[r²SCAN] Zr2V2C3 in C2/m, No. 12: net spin moment = 0.00 μ_B/atom